Computed values

Pt3Pd6TlCd2 (C2/m, no. 12) by GGA-PBEsol → calculated energy gap 0.00 eV
CdHg2Zn2Se5 (I-4m2, no. 119) by HSE06 → calculated energy gap 0.95 eV
RbLiS (F-43m, no. 216) by WC → calculated energy gap 2.31 eV
CuAgCl2 (P-4m2, no. 115) by B3PW91 → calculated energy gap 2.32 eV
InGaAl2P4 (P-4m2) by r2SCAN0 → calculated energy gap 3.10 eV
AgCu3 (Pmmm, no. 47), lattice fixed to that of NiCu3 by LDA → calculated energy gap 0.00 eV
Mg3Sc4Ir (P4/mmm, no. 123) by BEEF-vdW → calculated energy gap 0.00 eV
TiCo2Pt (P4/mmm, no. 123), -2.25% (001) biaxial strain by HSE06 (remark: doubtful) → calculated energy gap 0.00 eV
Ta2GeSi3 (P4mm, no. 99) by HSE06 → calculated energy gap 0.00 eV [experimental value: TaGe0.5Si1.5 (alloy): band gap = 0 eV (metallic, no gap)]
In5As3S2O (Pmm2, no. 25) by BLYP → calculated energy gap 0.19 eV
BaN2 (I4/mmm, no. 139) by HSE12 → calculated energy gap 0.00 eV
SrCdSi (I-4m2, no. 119), lattice fixed to that of SrAgSi by r²SCAN → calculated energy gap 0.00 eV
CdO (I4/m, no. 87) by rVV10 (remark: doubtful: the gap is so narrow that the bands may be crossed or inverted) → calculated energy gap 0.05 eV [experimental value: CdO (phase not stated): band gap = 0.84 eV (indirect)]
CsLiCdTe2 (I-4m2, no. 119) by HSE06 → calculated energy gap 2.37 eV
LaPtCu2 (R3m, no. 160), lattice fixed to that of LaNiCu2 by r²SCAN → calculated energy gap 0.00 eV
CdAt2 (R-3m, no. 166), at 1 GPa by r2SCAN+D3(BJ) → calculated energy gap 1.74 eV